Simulation summary

1. RhAl3 (Pm-3m): WC (remark: doubtful) mean Fermi velocity 5.892 10⁵ m/s